Simulation summary

Zr6Ga2C (P21/c, No. 14), ytterbium dissolved at low concentration by r²SCAN → Zr-site substitutional solution enthalpy of Yb 0.76 eV, E_sol(Yb_Zr) at the solubility limit 0.76 eV, Yb_Zr defect relaxation volume ΔV_rel 5.7 Å³